First-principles data

B1 InN(001) surface, 7.1 Å thin film by DFT (PBE) -> surface energy σ 0.7 J m-2
B1 CdO(001) surface, 12.0 Å thin film by DFT (PBE) -> surface energy σ 0.5 J m-2 [expt.: CdO (Fm-3m): mean surface energy = 0.5 J/m² (rough surface enthalpy from heat of dissolution of powder, heat of solution calorimetry)]